Mg5SSe4 (Immm), (010) surface, 10.8 Å film by sX-LDA → ionization energy 5.83 eV
TaRhCuGa (F-43m), neutral Ta-on-Ga antisite, 32-atom cell by HSE06 → calculated gap between filled and empty levels 0.000 eV